Calculated properties

- bare Ir(111) slab, surface Ir atom (bonded to 9 Ir, and to Si of the adsorbate; 0.1 Å above the adsorbate-free surface's top heavy atom) beside reacted SiCl4 (split into Cl3Si (on Ir) and Cl (on Ir)), coverage 0.98 per nm²: r2SCAN ΔSCF on r2SCAN+rVV10 geometries (remark: its lab check passed, but had no case like this; other products may be lower) Ir 4f7/2 BE (vs. EF, one-point calibration to experiment) 60.58 eV, Ir 4f7/2 relative binding energy (substrate line set to zero) -0.23 eV, initial-state term of ΔEB(Ir 4f7/2) relative to the substrate line -0.48 eV, ΔBE_final(Ir 4f7/2) vs. substrate peak 0.25 eV